DFT results

compound; space group; system; method; remark; result
ZnAlAsSe; Pmm2; -; r2SCAN, static, by perturbation theory; -; "max. static d_eff (all polarizations parallel) 44.06 pm/V; static powder d_eff 24.62 pm/V"
Pb3(AsO4)2; P21/c; -; strained cells' levels (r2SCAN, without spin-orbit coupling); -; CBM deformation potential E_def 1.9 eV
CuAu-ordered Ga2SbAs; P-4m2; gap: HSE06, wavelength: 589, thickness: 500; r2SCAN with independent particles and HSE06's gap; -; "spread of the absorption onset energy E_onset between polarisations 0.07 eV; optical absorption coefficient α at 589 nm 9.58 per μm; photovoltaic efficiency limit for an absorber thickness of 500 nm 22.0 %; electronic contribution to the relative permittivity at the independent-particle level 12.51"
Fe5Ni; Cmmm; -; DFT (r2SCAN); -; total magnetic moment per atom 2.44 μ_B/atom
KNb3O8; Cmcm; -; DFT (r2SCAN); -; r2SCAN-calculated ε_inf 3.88
LuWO4; P2/c; -; harmonic phonons (r2SCAN+U+rVV10, with PBEsol+U's Born charges); -; "minimum Γ-point optical phonon frequency using r2SCAN with a Hubbard U correction (imaginary modes negative) 108 1/cm; highest Γ-point phonon frequency without LO-TO splitting (r2SCAN+U) 828 1/cm; min ω_ph(q) over cell-doubling q (r2SCAN+U, < 0 if imaginary) 61 1/cm; largest imaginary phonon frequency (r2SCAN+U, reported as negative, 0 if none) 0 1/cm; upper limit of the r²SCAN+U phonon spectrum 846 1/cm; average vibrational frequency from r2SCAN with a Hubbard U correction 362 1/cm"
MgHg4Te5; I-4; -; hybrid DFT (HSE06); -; calculated E_g^dir 0.58 eV
Ba3ZnO4; R-3c; temperature: 900, bands: hse06, carriers: holes, doping: 19; AMSET without the carriers' screening of phonons (r2SCAN's bands fitted to HSE06's, with spin-orbit coupling); -; "hole mobility at 900 K (AMSET) 0.0 cm2/V·s; hole drift mobility along the second-best axis at T = 900 K from AMSET 1 cm2/V·s; relative contribution of polar optical phonons to hole scattering in the pure crystal at 900 K 98 %; Fröhlich scattering rate for holes in the pristine material at 900 K 1573.7 per ps; AMSET carrier mobility at a p-type doping level of 10¹⁹ cm⁻³ and T = 900 K 0.0 cm2/V·s; AMSET-predicted p-type electrical conductivity at a carrier density of 10¹⁹ cm⁻³ and T = 900 K 1 S/cm"
MgAs2; I4122; -; DFT (r2SCAN); -; "volumetric mass density 3.98 g/cm³; decomposition energy ΔE_d (compound minus competing phases) 46 meV per atom; E_coh per atom 2.91 eV per atom"
PdGa2; Fm-3m; -; DFT (r2SCAN); -; "shear modulus G 18 GPa; Young's modulus of elasticity 52 GPa"
SrZn; Cmcm; -; DFT (r2SCAN); the magnetic order is undecided; "maximum atomic magnetic moment μ_max 0.03 Bohr magnetons; magnetization 0.03 T; magnitude of the spin polarisation of the Fermi-level density of states 3 %"
Sc2O; I41/amd; -; anisotropic Eliashberg theory in r2SCAN; -; superconducting transition temperature from anisotropic Eliashberg theory in r2SCAN, including any correction for spin-orbit coupling 0.0 K
Al2GeSe; I-42d; -; HSE06 with spin-orbit coupling where it matters, over all directions; -; electron effective mass m* 0.40 m_e
CaNiF6; R-3; temperature: 300, grain: 20; Boltzmann equation in r2SCAN+U+rVV10; -; r2SCAN+U BTE mode-averaged phonon linewidth normalized by frequency at 300 K 8.74 %
LiGaSe2; Pna21; -; r2SCAN+rVV10; -; total magnetic moment per atom 0.00 μ_B/atom
Zr2CO(24-1); C2/c; -; DFT (r2SCAN); -; work function Φ 2.29 eV
LiFeF3; Cmc21; -; r2SCAN+U; -; "volumetric mass density 3.57 g/cm³; decomposition energy ΔE_d (compound minus competing phases) 24 meV per atom"
CuFeO3; R-3; gap: HSE06, wavelength: 589, thickness: 200; r2SCAN+U with independent particles and HSE06's gap, where absorption reaches 1 per μm; by direct transitions alone, 0.09 eV above the indirect gap; photon energy at α = 1 × 10⁴ cm⁻¹ 1.82 eV
TaFeAs(111); Pnma; -; DFT (r2SCAN); -; surface energy γ 1.31 J m⁻²
MnScGaS4; Pnma; -; DFT (r2SCAN); -; formation energy per atom -1.39 eV per atom
Mg3ZnO4; I4/mmm; -; DFT (r2SCAN); -; "shear modulus G 120 GPa; Young's modulus of elasticity 292.7 GPa"
stannite-type Ag2ZnSnS4; -; -; HSE06, with r2SCAN's spin-orbit correction; -; calculated photodiode E_g 1.32 eV
Er2Sn2O7 pyrochlore; -; -; DFT (r2SCAN); 4f moments left out; total magnetic moment per atom 0.00 μ_B/atom
Hf3As2; Pnma; -; r2SCAN, intrinsic part, bands filled at 300 K; -; "SHC for spin along the spin-current direction (r2SCAN) 212 ħ/e S/cm; spin Hall conductivity (r2SCAN) -548 ħ/e S/cm"